Compound, System, Theory, Remark, Result
HF adsorbed on F-precovered Rh(111) with 9.9 F atoms per nm², surface cell area 1.01 nm², rev-vdW-DF2, this method missed its lab check on clean surfaces; an adsorbed state may be short-lived, ΔE_ads (negative for stable adsorption) -0.73 eV
amorphous Al2O3 with 7.2 OH per nm², "F atom (in a molecule with no bond to the surface; bonded to C; one of 8 alike) of intact adsorbed octafluorocyclobutane, coverage 0.90 per nm²", r2SCAN+rVV10, "one small patch, and a learned potential made the glass; the surface is metastable, as it has a lower form; a bond of the surface opens", bond distance R(F–C) 1.34 Å; vertical offset Δz from the highest non-H atom of the pre-adsorption surface -0.8 Å